{"compound": "hydrogen at the Σ5 [001](310) symmetrical tilt grain boundary in fcc iridium", "system": "1.07 solutes per nm² of boundary", "method": "r²SCAN", "remark": "this method missed its lab check", "energy change on moving the solute from its most stable bulk Ir site to the most stable segregation site (negative if bound) [eV]": -0.82}